{"compound": "bare (110) face of RuAl", "system": "C atom (bonded to 3 H and Si; one of 3 alike) of intact adsorbed SiMe3(OH), adsorbate coverage of 1.00 per nm²", "method": "r²SCAN ΔSCF on r²SCAN+rVV10 geometries", "remark": "not checked against measurements; the hole is probably overscreened in this small cell; a charge-transfer final state, so the main line may lie higher", "core-level C 1s binding-energy shift (relative to C bonded to 3 H and Si in gaseous SiMe3(OH), after adding the adsorbate-free surface's work function) [eV]": 0.18}
{"compound": "Aurivillius-phase Ta2Bi2SrO9", "space_group": "Cmc2_1", "system": "interstitial Au (Au_i)", "method": "r²SCAN with HSE06 band edges", "remark": "a lower state may be missing; such peaks were too low in GaN", "vertical emission energy for radiative hole capture by the +2 state [eV]": 0.78}
{"compound": "HBr/Y2O3(111) (bixbyite phase, coverage 9.3 nm⁻², clean starting surface)", "system": "simulation cell with a 1.94 nm² cross-section parallel to the surface", "method": "r²SCAN+rVV10", "remark": "a rebuilt layer, which a real surface needn't reach; from a provisional projection", "mean ICOHP for H-O pairs where the added H binds to 1 O [eV]": -8.82, "mean ICOBI per H–O bond, added H with 1 O neighbours": 0.72}
{"compound": "C on Ga's site with added H near the interface of Al2O3 on GaN(0001)", "system": "depth 3.3 Å in the GaN, Ga-polar (0001) face against Al2O3, interface 1", "method": "r2SCAN meta-GGA", "remark": "one site in one model; the passivant doesn't stay bonded at the defect; includes a wider rearrangement of the stack; involves a charge at which the stack's own anions bond to each other; the same calculation in HSE06 missed its lab check", "ε(+4/+2) − E_VBM, GaN [eV]": 0.18}
{"compound": "first transition state in aqueous cleavage of the Si-N bond of SiH(OH)2-NHSiH3 (cluster model of silicon nitride) by H3PO4 with H3O⁺", "system": "3 further explicit waters, etchant at 1 mol/L, its parts already together, associative path; at this point: Si-O forms and H transfer", "method": "B3LYP-D4/C-PCM", "silicon–nitrogen separation along the bond to the leaving group [Å]": 1.914, "unsigned wavenumber of the imaginary mode [cm-1]": 505, "forming Si–O bond distance [Å]": 2.175, "angle of the bond being formed to the leaving-group bond [degrees]": 177}
{"compound": "clean m-HfO2(001)", "system": "C atom (bonded to 3 H and C; one of 2 alike) of intact adsorbed AlMe2(OiPr), adsorbate coverage of 0.95 per nm²", "method": "HSE06 ΔSCF on r²SCAN+rVV10 geometries", "remark": "not checked against measurements; the surface is metastable, as it has a lower form; at best metastable, as a reacted form is lower; a bond of the surface opens", "C 1s XPS chemical shift vs. C bonded to 3 H and one C in gaseous Me2Al(OiPr) [eV]": -0.18}
{"compound": "reactant complex of the gas-phase oxidative addition Ir(C2H4)(acac) + CH3CH2I → Ir(C2H4)(C2H5)(acac)I", "system": "singlet; acac: acetylacetonate", "method": "PW6B95-D3(BJ)//ωB97X-D3(BJ)", "remark": "not checked against measurements", "H − H(separated reactants) at 298 K [kJ/mol]": -134.0}
{"compound": "cubic BN", "system": "vacancy on the B sublattice, net charge -3 e", "method": "HSE06 (partly with r²SCAN force constants) + T-matrix", "remark": "not checked against measurements; the defect's scattering is probably a little low; a charged defect's resonance can depend on the cell's size; a lower structure may have been missed; this charge state may not be the stable one", "lowest resonant phonon-scattering frequency, sharp or broad, from the scattering phase shifts [THz]": 19}
{"compound": "transition state of the gas-phase oxidative addition RhCp(CO) + HF → RhHCpF(CO)", "system": "along the singlet reaction coordinate", "method": "ωB97X-D3(BJ)", "imag. freq. (abs. value) [cm-1]": 1122, "sum of Hirshfeld charges on the atoms of the first reactant [e]": 0.24}
{"compound": "shorted metal-ferroelectric-metal structure of Pca2_1 Hf0.5Zr0.5O2(001) with Mo(110) as top and bottom electrodes", "system": "8 cation planes thick, ordered alloy, bcc Mo strained to fit the film, abrupt single-domain model, polarization counted from cubic fluorite, with Ti in place of the metal of the electrode's first plane at its top interface, polarized toward the top interface, at the interface that the polarization points away from", "method": "r²SCAN+rVV10", "remark": "not checked against measurements", "number of contacts per unit area between film Hf and electrode Mo atoms [per nm²]": 13.9, "closest Hf(film)···Mo(electrode) contact [Å]": 2.93, "interatomic distance averaged over Hf(film)···Mo(electrode) contacts [Å]": 3.43}
{"compound": "hydroxylated β-Ga2O3(010), with 5.8 terminal OH and 5.8 bridging OH per nm²", "system": "Cl atom (in Cl3Ti; bonded to Ti; one of 2 alike) of the adsorbed product of the step O-H* + TiCl4 → O-TiCl3* + HCl, coverage 0.73 per nm²", "method": "PBEsol ΔSCF on r²SCAN+rVV10 geometries", "remark": "not checked against measurements; the product may have lower forms", "Cl 2p3/2 XPS chemical shift referenced to the Cl atom bonded to Ti in the free TiCl4 molecule [eV]": -2.49}
{"compound": "α-cristobalite SiO2(101) with 4.9 Cl per nm²", "system": "etch step (*O)SiCl3 + HCl(g) + H2O(g) → *OH + H2O(g) + SiCl4(g) (HCl breaking the last Si-O back bond, with H2O as the proton's relay; once the site has reacted with 2 HCl), 1.63 nm² cell", "method": "r²SCAN+rVV10", "ZPE correction to the activation energy from the adsorbed state [eV]": 0.05, "ZPE correction to the transition-state energy relative to the separated reactants [eV]": 0.21, "vibrational zero-point term in the energy of co-adsorption of both unreacted molecules [eV]": 0.16, "ZPE contribution to the overall reaction energy (reactants and products both separated) [eV]": 0.12}